Simulation summary

Ru(0001), with a quarter layer of O in hcp hollows (2×2), C atom (in C12H9Co2O6; bonded to O and Co, and to 3 Ru of the surface; one of 2 alike) of reacted dicobalt hexacarbonyl tert-butylacetylene (split into C12H9Co2O6 (on O and Ru) and H (on Ru)), coverage 0.57 per nm²
functional: PBEsol ΔSCF on r2SCAN+rVV10 geometries
remark: not checked against measurements; other products may be lower
core-level C 1s binding-energy shift (relative to C bonded to O and Co in gaseous CCTBA, a mean over 6 such atoms, after adding the adsorbate-free surface's work function): -2.42 eV

(101) face of alpha-cristobalite SiO2 carrying 4.9 hydroxyls per square nanometre as single silanols, C atom (in CH5GaN; bonded to 3 H and Ga) of the adsorbed product of the step O-GaMe2* + NH3 → O-GaMe(NH2)* + CH4 (earlier: GaMe3 binds at O-H and loses Me as CH4), areal coverage of 0.61 per square nanometer
functional: PBEsol ΔSCF on r2SCAN+rVV10 geometries
remark: not checked against measurements; the product may have lower forms
core-level C 1s binding-energy shift (relative to C bonded to 3 H and Ga in gaseous GaMe3): 0.38 eV